crystal & space group & system & functional & formation energy E$_f$ [eV] \\
\hline
Nb$_8$Pd & I4/mmm & neutral niobium vacancy (8-fold site), Pd-rich limit, 27-atom supercell & DFT (PBEsol) & 2.79 \\